rhombohedral RhPtCu₂ in R3m by SOGGA (remark: doubtful: it includes the strain energy of another functional's geometry) → ΔE_f 0.0 eV/atom
orthorhombic CdHgSSe in Pmn2₁, neutral Vac_S defect, 32-atom supercell, elemental reference states by MS1 (remark: doubtful: it includes the strain energy of another functional's geometry) → E_f 1.3 eV
monoclinic TiSi₇C₈ in Cm, neutral Vac_C defect (site 4 of 8), cell size N_atoms = 32 by DFT (LDA) → calculated largest energy gap near the Fermi level 0.731 eV, calculated E_LUMO − E_HOMO 0.000 eV
(010)-oriented orthorhombic Y₂NiGe₆ surface in Amm2, 5.9-Å-thick slab by DFT-r2SCAN → electron work function 4.3 eV